Computed values

Co5Al [P-62m], (10-10) surface, 3.7 Å film / r2SCAN / calculated band gap 0.00 eV
Ba1 Ga2 Pt2, (100)-oriented film, slab thickness of about 9 Å / PBEsol / calculated band gap 0.00 eV
C1 Ga1 Hf2 [#194] / PBEsol / calculated band gap 0.00 eV
Ag1 K2 Rb3 Sb2 [#166] / HSE06 / calculated band gap 1.34 eV